First-principles data

a-InGaZnO (In:Ga:Zn = 2:1:2), Ga atom (with a share of the trapped electrons; neighbours O at 1.90, 1.91 and 1.92 Å; nearest metal Ga at 2.57 Å; 1.36 Å from the defect) at an O vacancy (charge 0; the missing O was bonded to 2 Ga and 1 Zn; nearest metals Ga at 1.4 Å, Ga at 1.7 Å, Zn at 2.0 Å, Zn at 3.0 Å and In at 3.2 Å); HSE06 ΔSCF on r²SCAN geometries (remark: not checked against measurements; a learned potential made the glass); Ga 2p core-level shift (CLS) from the mean Ga binding energy in the pristine film: -0.02 eV
elementary step NH₃* + Br* → NH₂* + HBr* on N/Ti-terminated TiN(100); rev-vdW-DF2 (remark: this method missed its lab check; freeing the products takes more than this barrier; a lower minimum lies just before the saddle; no saddle was found on the path; a reactant or product has no intact minimum); activation energy along the proposed path, from separately adsorbed reactants: 2.06 eV
amorphous Ga-Zn-O with Ga:Zn = 1:5, O atom (neighbours Ga at 1.85 Å (which has 4 O), Zn at 1.97 Å (4 O), Zn at 2.00 Å (3 O), Zn at 2.41 Å (5 O); 3.09 Å from the defect) at an O vacancy (charge +1; the missing O was bonded to 4 Zn; nearest metals Zn at 1.5 Å, Zn at 2.0 Å, Zn at 2.0 Å, Zn at 2.9 Å and Zn at 3.5 Å); HSE06 on r²SCAN geometries (remark: not checked against measurements; a learned potential made the glass; this form is never the stable one in HSE06); isotropic hyperfine interaction constant of the ¹⁷O nucleus: -18.3 MHz; principal ¹⁷O HFCC (smallest in magnitude): -11.1 MHz; ¹⁷O HFC tensor principal value of intermediate magnitude: -11.2 MHz; ¹⁷O hyperfine principal value (largest in magnitude): -32.7 MHz
a-Si₃N₄ with an areal density of 4.3 per nm² for NH₂ and 4.3 per nm² for NH, reaction [C2H3O2]* + HfCp2Cl2 → Cl* + [C2H3O2]Hf(C5H5)2Cl (HfCp2Cl2 = dichlorobis(cyclopentadienyl)hafnium) at a full inhibitor layer of acetic acid (bound by AcOH + NH2* → C2H3O2* + NH3; 4.3 per nm²), less one molecule per cell,, A = 1.16 nm² per cell; r²SCAN+rVV10 (remark: one patch of a glass that a learned potential made; the slab has a lower form); Bader atomic charge of the Si atom taking part in the reaction, at the transition state: 3.07 e; Bader atomic charge of the O atom taking part in the reaction, at the transition state: -1.30 e; Bader atomic charge of the Hf atom taking part in the reaction, at the transition state: 2.26 e; Bader atomic charge of the Cl atom taking part in the reaction, at the transition state: -0.70 e
gaseous ZrH2Cl2⁺, doublet, rearranged, cation of: dichlorodihydridozirconium; ωB97X-D3(BJ); Zr partial atomic charge (Hirshfeld): 0.94 e; minimum Hirshfeld atomic charge q(H): 0.09 e; highest q_Hirshfeld among the H atoms: 0.10 e; partial charge per Cl atom (Hirshfeld): -0.06 e; Hirshfeld atomic spin population of zirconium: 0.89; spin population (Hirshfeld) of each hydrogen atom: 0.04
a free-standing (11-20) film of 8 cation layers cut from wurtzite (P63mc) GaN, bare; r²SCAN+rVV10 (remark: this method missed its lab check); interlayer relaxation between cation layers 1 and 2 relative to the bulk (numbered from the surface, averaged over both faces): -16.1 %; interlayer relaxation between cation layers 2 and 3 relative to the bulk (numbered from the surface, averaged over both faces): 4.1 %; interlayer relaxation between cation layers 3 and 4 relative to the bulk (numbered from the surface, averaged over both faces): -1.4 %; interlayer relaxation between cation layers 4 and 5 relative to the bulk (numbered from the surface, averaged over both faces): 0.8 %
gas-phase reaction CH3C(CH2)OH → CH3CCH + H2O; transition-state theory on r²SCAN-D4//PBE0-D3(BJ) with Lindemann falloff (remark: the same calculation in ωB97M-V missed its lab check on main-group rates); log10(k_uni/s⁻¹) at 300 °C, 100 Pa N₂ buffer gas: -15.6
clean (110) surface of NiAl, C atom (in a molecule with no bond to the surface; bonded to 2 H and 2 C; one of 2 alike) of intact adsorbed Ru(EtCp)2, areal coverage of 1.08 per square nanometer; r²SCAN ΔSCF on r²SCAN+rVV10 geometries (remark: not checked against measurements; the hole is probably overscreened in this small cell); core-level C 1s binding-energy shift (relative to C bonded to 2 H and 2 C in gaseous Ru(EtCp)2, after adding the adsorbate-free surface's work function): -0.37 eV; final-state (screening) part of the C 1s shift (relative to C bonded to 2 H and 2 C in gaseous Ru(EtCp)2, after adding the adsorbate-free surface's work function): -0.89 eV
polar orthorhombic (Pca21) HfO2 with Mg on 3.12% of the cation sites and compensating vacancies on 1.56% of the O sites, (111) film at +1% biaxial strain, one quasi-random Hf31MgO63 cell; r2SCAN (remark: not checked against measurements); mean static k value at fixed strain: 22.5; out-of-plane static dielectric constant at fixed strain: 21.8; average high-frequency dielectric constant ε_∞: 4.63; ε_a at fixed strain (static, long axis): 19.5; static dielectric constant along b at fixed strain: 24.4; static k value along the polar c axis at fixed strain: 23.6
the reaction cyclo[C(O)CCHCH2CCHCHCH2]* → cyclo[CCCH2CHCHCCH2CH]* + O* on Rh(211); harmonic transition-state theory on rev-vdW-DF2 (remark: this method missed its lab check on barriers); log₁₀ of the forward rate constant k_f (s⁻¹) at 200 °C: 5.9; log₁₀ of the forward rate constant k_f (s⁻¹) at 300 °C: 7.1; log₁₀ of the forward rate constant k_f (s⁻¹) at 400 °C: 7.9; log10 of the reverse rate coefficient in s⁻¹ per surface site at 300 °C, for unit coverages of the reacting species: 5.1
gas-phase dissociative electron attachment e⁻ + Zn(allyl)Cl → Zn(allyl) + Cl⁻; B2GP-PLYP-D3(BJ)//ωB97X-D3(BJ) (remark: not checked against measurements); minimum energy thermochemically required for the reaction at 0 K: 0.98 eV
bare Ru(0001), MoO2Cl2 adsorbed on a full inhibitor layer of trimethoxy(propyl)silane (bound by Si(nPr)(OMe)3 → SiC6H15O3* + ½ H2; 1.9 per nm²), 1.57 nm² cell; r²SCAN+rVV10 (remark: it binds more strongly between the inhibitors; the adsorbed precursor is ionized, so this holds only at about one per cell); nearest-neighbor distance from the molecule's Mo to inhibitor H: 2.91 Å; vertical distance of the precursor's Mo above the undisturbed layer's highest heavy atom: 0.5 Å; net Bader charge of the adsorbed molecule: -0.62 e
2H-WS₂ (P63/mmc) substitutionally doped with niobium to 7.7×10²⁰ cm⁻³ (4.17% of the tungsten sites), bulk layered material, ordered neutral dopants, lattice constants fixed at pristine r2SCAN+rVV10 values, SOC neglected; TASK on r²SCAN+rVV10 geometries (remark: not checked against measurements); dopant scattering strength for holes 0.67 eV from the band edge at scattering vector 0.66 Å⁻¹, as rms matrix element times cell volume: 89 eV Å³
rock salt-type GaN:Nd (4.17% of cations), 0 GPa, Ga₄₆Nd₂N₄₈ quasirandom supercell, single configuration; r2SCAN (remark: not checked against measurements); lattice constant a: 4.277 Å
surface step NH₃* + O* → NH₂* + OH* on the (110) face of molybdenum; harmonic transition-state theory on r²SCAN+rVV10//rev-vdW-DF2 (remark: the same calculation in rev-vdW-DF2 missed its lab check on barriers; the barrier may be too low, as DFT didn't follow the whole path; a lower minimum lies just before the saddle); log10 of the forward rate constant in site⁻¹ s⁻¹ at 200 °C and unit coverages: 3.0; log10 of the forward rate constant in site⁻¹ s⁻¹ at 300 °C and unit coverages: 4.6; log10 of the forward rate constant in site⁻¹ s⁻¹ at 400 °C and unit coverages: 5.7
the gas-phase ion-pair formation e⁻ + IrS → Ir⁺ + S⁻ + e⁻; CCSD(T)//ωB97X-D3(BJ) (remark: not checked against measurements; some of this molecule's thresholds have a large triples correction; includes a large, rough spin-orbit shift; a ground state's spin is unsure); minimum energy thermochemically required for the reaction at 0 K: 10.86 eV
gas-phase dissociation LaMe⁺ → La⁺ + CH3; ωB97M-V//ωB97X-D3(BJ) (remark: not checked against measurements; an atom's spin-orbit lowering may be too small); dissociation energy D_0: 2.81 eV
Ruddlesden-Popper phase Ca₃Zr₂O₇, (001) film at +2% biaxial strain, space group Cmc21; LDA (remark: not checked against measurements); computed E_g: 3.88 eV
low-density a-InGaZnO₄ (ρ = 4.75 g/cm³), O atom (bonded to 2 In and 1 Ga at 1.80 to 2.29 Å), defect-free quenched configuration #6; LAK on r²SCAN geometries (remark: such values missed their lab check; a learned potential made the glass); ¹⁷O C_Q: -4.77 MHz
amorphous Al2O3 with 7.2 F per nm², C atom (in C2H6Ga; bonded to 3 H and Ga; one of 2 alike) of reacted GaMe3 (split into C2H6Ga (on F) and CH3 (on Al)), coverage 0.90 per nm²; r²SCAN ΔSCF on r²SCAN+rVV10 geometries (remark: its lab check passed, but had no case like this; one small patch, and a learned potential made the glass; the surface is metastable, as it has a lower form; other products may be lower); C 1s BE (vs. E_vac of the adsorbate-free surface, one-point calibration to experiment): 290.91 eV
SiI adspecies on the Si termination of Mo₅Si₃(110); optB88-vdW//rev-vdW-DF2 (remark: the same calculation in rev-vdW-DF2 missed its lab check); reaction energy to form it from the gases SiH₄, HI and H₂: -1.53 eV
antiparallel-stacked heterobilayer of SnSe₂ atop GaSe with the stacking sequence AbbA AcB, stacking notation starts at the bottom, capitals mark anions, common in-plane lattice imposed on the layers; optB86b-vdW (remark: not checked against measurements; sensitive to the choice of valence shells); relative energy ΔE referenced to AbbA BaC stacking: 74.96 meV per unit cell; vdW gap d_vdW (atomic plane to atomic plane): 3.810 Å
monoclinic HfO₂ (P2₁/c), oxygen–hafnium divacancy (V_O–V_Hf), charge state -1, total spin 1/2, O site with CN = 3 (avg. O–Hf 2.08 Å), point group ≈ C1; HSE06 (remark: this charge is never the stable one); spin population summed over all Hf atoms: -0.02 electrons; spin population summed over all O atoms: 1.02 electrons
threefold-coordinated Ge atom with one dangling bond and three Ge neighbours, near the interface between GeO₂ and Ge(001), 1.5 Å into the Ge from interface 2, total charge 0, reaction: Ge• + HF → Ge-F + H; r²SCAN+rVV10 (remark: one path at one site in one model; the released atom ends up bonded, not free; the reactants have a lower arrangement; not checked against measurements); energy of the final state relative to the initial state: 0.58 eV
ZrPtAl (P-62c), r2SCAN structure; PBEsol + Boltzmann transport with a constant mean free path (remark: the same calculation in r2SCAN missed its lab check; so anisotropic that a polycrystal's value can lie far from the mean); ordinary low-field Hall coefficient R_H for B ∥ a at 295 K (negative for electrons): 5.15 ×10⁻¹⁰ m³/C; R_H (ordinary, B → 0, B ∥ c, T = 295 K, negative if electron-like): 5.36 ×10⁻¹⁰ m³/C; ordinary R_H at 295 K (low-field limit, directional average, negative if electron-like): 5.22 ×10⁻¹⁰ m³/C
tetragonal WSi₂ (I4/mmm); RPBE on r²SCAN geometries; ΔE_f: -0.30 eV per atom [experiment: formation enthalpy = -91.8 kJ/mol, or -0.317 eV/atom]
gaseous NCl2Br, name: bromodichloroamine; binary-encounter-Bethe (BEB) theory on Hartree-Fock orbitals with an ωB97M-V threshold (remark: not checked against measurements); 12 eV total electron ionisation (EI) cross-section: 0.256 Å²; 15 eV total electron ionisation (EI) cross-section: 1.58 Å²; 20 eV total electron ionisation (EI) cross-section: 4.20 Å²; 30 eV total electron ionisation (EI) cross-section: 7.85 Å²; 50 eV total electron ionisation (EI) cross-section: 10.9 Å²; 70 eV total electron ionisation (EI) cross-section: 11.4 Å²
fully strained Al₀.₂₅Ga₀.₇₅N epilayer on GaN(0001), Ga atom (bonded to 1 H at 1.83 Å and 4 N at 1.97 to 2.03 Å; bonded to the added H; 6.1 Å into the GaN from the interface at the Ga face (0001) of GaN) at interstitial H (charge -1; 5.5 Å into the GaN from the interface at the Ga face (0001) of GaN) in a stack; HSE06 ΔSCF (remark: atoms' shifts narrowly missed their lab check; one small model of the interface; the alloy is an ordered stand-in); Ga 2p binding energy shift with respect to the same atom without the defect: -0.70 eV
amorphous In-Zn-O with In:Zn = 1:3, O atom (bonded to 1 In and 3 Zn; 2.72 Å from the defect) at interstitial H (charge -1; as a hydroxyl; nearest metals Zn at 2.4 Å, Zn at 2.5 Å, Zn at 2.6 Å, Zn at 2.6 Å and Zn at 2.7 Å); LAK on r²SCAN geometries (remark: such values missed their lab check; a learned potential made the glass; it may ionize in a larger cell; metals trap two of the electrons, and in HSE06 such forms are almost never as stable as charge +1); ¹⁷O C_Q: -2.49 MHz
the gas-phase dissociation RuH2(CO)2 → RuH(CO)2 + H; B2GP-PLYP-D3(BJ)//ωB97X-D3(BJ) (remark: not checked against measurements); BDE at 0 K: 2.93 eV
H_i at the SiO₂/GaN interface for both polarities of GaN, 3.4 Å into the amorphous SiO2 from interface 2, the N face, (000-1), of GaN against SiO2, bonded to 1 O at charge +1, bonded to 1 Ga at charge -1, Fermi level at the VBM of GaN, against H2 molecules; HSE06 (remark: one site in one model; not checked against measurements); E^f (q = +1): -2.94 eV
zincblende Ge₀.₅Si₀.₅ (F-43m), ruthenium at the silicon position, modeled as ordered, uncharged defect; PBEsol (partly with r²SCAN force constants) + T-matrix and Boltzmann transport (remark: the same calculation in r2SCAN missed its lab check; from a small supercell, whose images affect the defect strongly; the real, disordered material conducts heat much less well); lattice heat conductivity for 1 × 10¹⁷ defects per cubic centimetre at 300 K: 108 W m-1 K-1; lattice thermal conductivity at 300 K for a defect concentration of 1 × 10¹⁸ cm⁻³: 104 W m-1 K-1; lattice thermal conductivity κ_l (300 K, 1e19 defects/cm³): 85.0 W m-1 K-1; lattice contribution to the thermal conductivity at 300 K with 1 × 10²⁰ defects per cm³: 48.1 W m-1 K-1; k_L (300 K, defect conc. 1e21 cm⁻³): 19.6 W m-1 K-1